According to harmonic transition-state theory on optB88-vdW//rev-vdW-DF2, CH$_3$C(O)CHCHC(CC)CC* dissociation to CH$_2$C(O)CHCHC(CC)CC* + H* at the (10$\bar{1}$1) surface of ruthenium (remark: the same calculation in rev-vdW-DF2 missed its lab check on barriers; the barrier may be far too high, as the path may not begin at the reactant's lowest pose) has a log10 of the forward rate constant in s⁻¹ at 200 °C of 6.9, a log10 of the forward rate constant in s⁻¹ at 300 °C of 7.9, a log10 of the forward rate constant in s⁻¹ at 400 °C of 8.7 and a 300 °C reverse rate constant per site at unit coverages, log10(k/s⁻¹) of 3.8.